crystal, space group, functional, avg. Bader charge (Hf) [e], avg. Bader charge (W) [e], avg. Bader charge (Zn) [e]
Hf2WZn, P4/mmm, r²SCAN, 1.20, -1.43, -0.98